crystal	space group	system	theory	remark	mean phonon-defect scattering rate from the force-constant change alone (2 THz) [ns⁻¹]	mean phonon-defect scattering rate from the force-constant change alone (3 THz) [ns⁻¹]	mean phonon-defect scattering rate from the force-constant change alone (4 THz) [ns⁻¹]	mean phonon-defect scattering rate from the force-constant change alone (6 THz) [ns⁻¹]	mean phonon-defect scattering rate from the force-constant change alone (8 THz) [ns⁻¹]	mean phonon-defect scattering rate from the force-constant change alone (12 THz) [ns⁻¹]
4H-silicon carbide	P6₃mc	Li-on-C substitution (Li_C), 4H structure, lithium shifted off the quasicubic carbon site to an interstitial-like position next to the vacancy, 1×10²⁰ defects per cm³ in the -1 charge state, ignoring scattering by free carriers	r2SCAN + T-matrix and Boltzmann transport	this method missed its lab check on dopants that give free carriers; the defect's scattering is probably a little low	0.39	2.2	7.8	85	220	200